DFT results

compound  symmetry  case  method  Seebeck coefficient at 300 K and a carrier concentration of 1e+18 cm⁻³ [μV K⁻¹]  Seebeck coefficient at 300 K and a carrier concentration of 1e+19 cm⁻³ [μV K⁻¹]  Seebeck coefficient at 300 K and a carrier concentration of 1e+20 cm⁻³ [μV K⁻¹]  Seebeck coefficient at 300 K and a carrier concentration of 1e+21 cm⁻³ [μV K⁻¹]
FeAl3  P4_2/mnm, No. 136  CB electrons  HSE06+SOC  -534  -337  -159  -57